Simulation summary

formula; space group; method; remark; result; experiment
YMg8Ni4; I4/mmm; r²SCAN; -; "mean Bader basin volume (Y) 18.8 Å³; mean Bader basin volume (Mg) 8.1 Å³; mean Bader basin volume (Ni) 35.5 Å³"; -
Mg2TaNi3Sb3; Cc; r²SCAN; -; "elastic constant (C44) 71.8 GPa; elastic constant (C55) 71.8 GPa; elastic constant (C66) 72.4 GPa; elastic constant (C15) -0.4 GPa; elastic constant (C25) 0.0 GPa; elastic constant (C35) -0.6 GPa"; -
Al₅Ir₃La₂; Ibam; r²SCAN; -; "states at Fermi level with spin-orbit coupling 0.48 per eV per atom; cohesive energy with spin-orbit coupling 5.36 eV/atom"; -
Pd₅SbP; P4/mmm; r²SCAN; -; "unscreened plasma energy of free electrons 4.72 eV; least unscreened plasma energy over polarisations 4.62 eV; lowest plasmon 16.25 eV; sunlight absorbed by an opaque piece 42 %; daylight through a 10 nm film 24 %; width of hyperbolic range 0.00 eV"; -
Ge; Pbcm; r2SCAN shifted to the HSE06 gap; -; "refractive index at long wavelengths 3.84; electronic permittivity 14.7; refractive index at 589 nm 5.03; birefringence at long wavelengths 0.102; birefringence at 589 nm 0.333; onset of direct absorption at 1 per μm 1.45 eV"; "Ge (Fd-3m): electronic permittivity 16.5; Ge (phase not stated): refractive index 3.9886 (at 2554 nm, 94 K)"
ordered CoIn₀.₅Ga₀.₅; P4/mmm; r²SCAN; -; "log moment slope with log volume 2.79; hydrostatic bulk modulus 132 GPa"; -
Ga₂TiZr₂; Immm; r²SCAN; -; "electrons per atom (filled shells, Ga 4p) 2.5; band centre from the Fermi level (filled shells, Ga 4p) -2.26 eV"; -
VLiF₆; C2/m; r²SCAN; -; "electron density of states mass 21 m_e; effective density of conduction states at 300 K 2.5e+21 per cm³; distance to the next conduction band 0.00 eV; hole mass 4.5 m_e; hole density of states mass 9.4 m_e; effective density of valence states at 300 K 7.2e+20 per cm³"; -
Ba2CdUS5; Cmc21; r2SCAN+rVV10; -; magnetic moment 0.22 μB/atom; -
Gd₄SiS₃; I4/mmm; r²SCAN; -; calculated band gap 0.00 eV; -
ZrV6P4; P-6m2; r²SCAN; -; "resistivity times mean free path along worst axis 34.8 ×10⁻¹⁶ Ω m²; spin polarisation of current 14 %"; -
SrRuSn3; I4mm; r²SCAN; -; "wavelength (dip in reflectance) 410 nm; reflectance (dip in reflectance) 41 %"; -
AlAuTe₂; P1; r2SCAN+rVV10; -; "mean Bader charge (Au) -0.50 e; mean Bader charge (Al) 2.00 e; mean Bader charge (Te) -0.75 e"; -
GaCu₄Mg; F4̄3m; r²SCAN; -; states at the Fermi level 0.44 per eV per atom; -
Ni₂Sr₃As₄; C2/m; r²SCAN; -; "absorption of a small sphere in water (400 to 700 nm) 17 μm²/μm³; absorption of a small sphere in water (700 to 1350 nm) 4.2 μm²/μm³"; -
Rh₂(SO₄)₃ (rhodium sulphate); R3̄; HSE06; -; "calculated least direct gap 3.66 eV; calculated band gap with spin-orbit coupling 3.62 eV"; -
PtLu₂; Pnma; r²SCAN; -; "states at Fermi level with spin-orbit coupling 0.82 per eV per atom; cohesive energy with spin-orbit coupling 5.55 eV/atom"; -
CrWV₂; Immm; r²SCAN; -; "elastic constant (C44) 106 GPa; elastic constant (C55) 49.6 GPa; elastic constant (C66) 26.2 GPa"; -
Ag₉Cu; P4/mmm; r²SCAN; -; "nearest neighbours (Cu–Ag) 2.68 Å; nearest neighbours (Ag–Ag) 2.89 Å"; -
GaZrSc₂O; P4/mmm; r²SCAN; -; "nearest neighbours (Sc–O) 2.14 Å; nearest neighbours (Zr–O) 2.28 Å; nearest neighbours (Zr–Ga) 3.02 Å"; -
Pd₃Mg₉Sr; C2/m; r²SCAN; -; "absorption of a small sphere in water (400 to 700 nm) 29 μm²/μm³; absorption of a small sphere in water (700 to 1350 nm) 2.4 μm²/μm³"; -
ErBaLiS₃; Cmcm; r²SCAN; 4f levels left out; "energy above hull 0.0 meV/atom; density 4.84 g/cm³"; -
Sn₄InMg₈; Pm3̄m; r²SCAN; -; "colour CIELAB (L*) 80; colour CIELAB (a*) 3; colour CIELAB (b*) -8; colour CIELAB (C*) 8"; -
CoCaRbBr₅; C2/c; r2SCAN+U+rVV10; -; "energy above hull 45 meV/atom; density 3.57 g/cm³"; -